First-principles data

When NH3 adsorbed on a full inhibitor layer of acetylacetone (enol) (bound by Hacac → C5H7O2* + ½ H2; 2.7 per nm²) on bare W(110) (1.48 nm² cell) is calculated with r2SCAN+rVV10, the shortest distance from the molecule's N to the surface's W is 2.24 Å, the shortest distance from the molecule's H to the surface's O is 2.01 Å and the net Bader charge of the adsorbed molecule is 0.07 e.